BaMnTeO6 (space group P312) was studied in DFT-r2SCAN, where its average sound velocity vm equals 3.28 km s⁻¹, its highest acoustic velocity v_max over all propagation directions equals 6.57 km s⁻¹, its speed of the slowest acoustic mode in its slowest direction equals 2.33 km s⁻¹, its polycrystalline acoustic impedance equals 29.7 MRayl and its Cahill–Watson–Pohl κL,min at room temperature equals 0.95 W/m-K.
Within DFT-r2SCAN, InS (space group Pnnm) is found to have an average sound velocity vm of 2.09 km s⁻¹, a highest acoustic velocity v_max over all propagation directions of 4.78 km s⁻¹, a speed of the slowest acoustic mode in its slowest direction of 1.23 km s⁻¹, a polycrystalline acoustic impedance of 16.2 MRayl and a Cahill–Watson–Pohl κL,min at room temperature of 0.46 W/m-K.
Within r²SCAN+rVV10, Ga4SbAs3 (space group P-43m) is found to have an average sound velocity vm of 3.12 km s⁻¹, a highest acoustic velocity v_max over all propagation directions of 5.12 km s⁻¹, a speed of the slowest acoustic mode in its slowest direction of 2.37 km s⁻¹, a polycrystalline acoustic impedance of 26.2 MRayl and a Cahill–Watson–Pohl κL,min at room temperature of 0.65 W/m-K.
MgSb2Se4 (space group C2/m) was studied in r²SCAN+rVV10, where its average sound velocity vm equals 1.58 km s⁻¹, its highest acoustic velocity v_max over all propagation directions equals 4.09 km s⁻¹, its speed of the slowest acoustic mode in its slowest direction equals 0.63 km s⁻¹, its polycrystalline acoustic impedance equals 15.0 MRayl and its Cahill–Watson–Pohl κL,min at room temperature equals 0.36 W/m-K.
Mn2VO5 (space group C2/c) was studied in r²SCAN+U, where its average sound velocity vm equals 4.09 km s⁻¹, its highest acoustic velocity v_max over all propagation directions equals 7.68 km s⁻¹, its speed of the slowest acoustic mode in its slowest direction equals 3.39 km s⁻¹, its polycrystalline acoustic impedance equals 27.5 MRayl and its Cahill–Watson–Pohl κL,min at room temperature equals 1.21 W/m-K.
CuY5S4 (space group C2/m) was studied in DFT-r2SCAN (remark: metallic, and in good metals electrons carry most of the heat), where its average sound velocity vm equals 3.54 km s⁻¹, its highest acoustic velocity v_max over all propagation directions equals 6.42 km s⁻¹, its speed of the slowest acoustic mode in its slowest direction equals 2.71 km s⁻¹, its polycrystalline acoustic impedance equals 27.5 MRayl and its Cahill–Watson–Pohl κL,min at room temperature equals 0.78 W/m-K.
Within DFT-r2SCAN, BaSr2P2O8 (space group R-3m) is found to have an average sound velocity vm of 3.36 km s⁻¹, a highest acoustic velocity v_max over all propagation directions of 6.03 km s⁻¹, a speed of the slowest acoustic mode in its slowest direction of 2.48 km s⁻¹, a polycrystalline acoustic impedance of 26.9 MRayl and a Cahill–Watson–Pohl κL,min at room temperature of 1.01 W/m-K.
Lu4Ba3O9 (space group R3) was studied in DFT-r2SCAN, where its average sound velocity vm equals 2.97 km s⁻¹, its highest acoustic velocity v_max over all propagation directions equals 5.38 km s⁻¹, its speed of the slowest acoustic mode in its slowest direction equals 2.32 km s⁻¹, its polycrystalline acoustic impedance equals 39.9 MRayl and its Cahill–Watson–Pohl κL,min at room temperature equals 0.82 W/m-K.
Within DFT-r2SCAN, Sc2GeTe4 (space group C2/m) is found to have an average sound velocity vm of 2.36 km s⁻¹, a highest acoustic velocity v_max over all propagation directions of 3.85 km s⁻¹, a speed of the slowest acoustic mode in its slowest direction of 1.93 km s⁻¹, a polycrystalline acoustic impedance of 19.7 MRayl and a Cahill–Watson–Pohl κL,min at room temperature of 0.44 W/m-K.
Within DFT-r2SCAN, CN (space group Pnnm) is found to have an average sound velocity vm of 10.78 km s⁻¹, a highest acoustic velocity v_max over all propagation directions of 18.86 km s⁻¹, a speed of the slowest acoustic mode in its slowest direction of 7.63 km s⁻¹, a polycrystalline acoustic impedance of 53.9 MRayl and a Cahill–Watson–Pohl κL,min at room temperature of 1.86 W/m-K.
Within r²SCAN+rVV10, BeMgTe2 (space group I-42d) is found to have an average sound velocity vm of 2.53 km s⁻¹, a highest acoustic velocity v_max over all propagation directions of 4.51 km s⁻¹, a speed of the slowest acoustic mode in its slowest direction of 1.80 km s⁻¹, a polycrystalline acoustic impedance of 18.6 MRayl and a Cahill–Watson–Pohl κL,min at room temperature of 0.51 W/m-K.
Within r²SCAN+U, K4Fe(P3O9)2·4H2O (space group P-1) is found to have an average sound velocity vm of 2.66 km s⁻¹, a highest acoustic velocity v_max over all propagation directions of 5.41 km s⁻¹, a speed of the slowest acoustic mode in its slowest direction of 1.88 km s⁻¹, a polycrystalline acoustic impedance of 11.0 MRayl and a Cahill–Watson–Pohl κL,min at room temperature of 0.88 W/m-K.
Within DFT-r2SCAN, InAlS3 (space group P61) is found to have an average sound velocity vm of 2.63 km s⁻¹, a highest acoustic velocity v_max over all propagation directions of 4.44 km s⁻¹, a speed of the slowest acoustic mode in its slowest direction of 2.09 km s⁻¹, a polycrystalline acoustic impedance of 13.8 MRayl and a Cahill–Watson–Pohl κL,min at room temperature of 0.57 W/m-K.
Within DFT-r2SCAN, Ba4P2O (space group P21/c) is found to have an average sound velocity vm of 2.32 km s⁻¹, a highest acoustic velocity v_max over all propagation directions of 4.01 km s⁻¹, a speed of the slowest acoustic mode in its slowest direction of 1.71 km s⁻¹, a polycrystalline acoustic impedance of 17.8 MRayl and a Cahill–Watson–Pohl κL,min at room temperature of 0.43 W/m-K.
ZnMgS2 (space group Pna21) was studied in DFT-r2SCAN, where its average sound velocity vm equals 3.29 km s⁻¹, its highest acoustic velocity v_max over all propagation directions equals 6.17 km s⁻¹, its speed of the slowest acoustic mode in its slowest direction equals 2.72 km s⁻¹, its polycrystalline acoustic impedance equals 17.6 MRayl and its Cahill–Watson–Pohl κL,min at room temperature equals 0.77 W/m-K.
NiWO4 (space group P2/c) was studied in r²SCAN+U, where its average sound velocity vm equals 3.40 km s⁻¹, its highest acoustic velocity v_max over all propagation directions equals 6.85 km s⁻¹, its speed of the slowest acoustic mode in its slowest direction equals 2.30 km s⁻¹, its polycrystalline acoustic impedance equals 46.6 MRayl and its Cahill–Watson–Pohl κL,min at room temperature equals 1.16 W/m-K.
HgMgTe2 (space group I-42d) was studied in r²SCAN+rVV10, where its average sound velocity vm equals 1.66 km s⁻¹, its highest acoustic velocity v_max over all propagation directions equals 3.34 km s⁻¹, its speed of the slowest acoustic mode in its slowest direction equals 1.12 km s⁻¹, its polycrystalline acoustic impedance equals 18.4 MRayl and its Cahill–Watson–Pohl κL,min at room temperature equals 0.32 W/m-K.
Within r²SCAN+rVV10, NdLiCl4 (space group I41/a) is found to have an average sound velocity vm of 2.06 km s⁻¹, a highest acoustic velocity v_max over all propagation directions of 4.89 km s⁻¹, a speed of the slowest acoustic mode in its slowest direction of 0.93 km s⁻¹, a polycrystalline acoustic impedance of 14.2 MRayl and a Cahill–Watson–Pohl κL,min at room temperature of 0.51 W/m-K.
Within DFT-r2SCAN, Sc2TeO6 (space group P42/mnm) is found to have an average sound velocity vm of 4.84 km s⁻¹, a highest acoustic velocity v_max over all propagation directions of 9.00 km s⁻¹, a speed of the slowest acoustic mode in its slowest direction of 3.03 km s⁻¹, a polycrystalline acoustic impedance of 39.5 MRayl and a Cahill–Watson–Pohl κL,min at room temperature of 1.37 W/m-K.
Within DFT-r2SCAN, chalcopyrite magnesium silicon arsenide (space group I-42d) is found to have an average sound velocity vm of 3.31 km s⁻¹, a highest acoustic velocity v_max over all propagation directions of 5.90 km s⁻¹, a speed of the slowest acoustic mode in its slowest direction of 2.23 km s⁻¹, a polycrystalline acoustic impedance of 19.8 MRayl and a Cahill–Watson–Pohl κL,min at room temperature of 0.71 W/m-K.
SnLuSbO6 (space group P312) was studied in DFT-r2SCAN, where its average sound velocity vm equals 3.71 km s⁻¹, its highest acoustic velocity v_max over all propagation directions equals 6.68 km s⁻¹, its speed of the slowest acoustic mode in its slowest direction equals 2.94 km s⁻¹, its polycrystalline acoustic impedance equals 45.2 MRayl and its Cahill–Watson–Pohl κL,min at room temperature equals 1.11 W/m-K.